## Ca6Sn2O in Fm-3m, #225, sodium in an interstitial position
a hydrogen-like model (on r2SCAN's band mass) results
remark: a hydrogen-like estimate
donor ionization energy: 0.00 eV
deepest defect level measured from the nearest band edge: 0.00 eV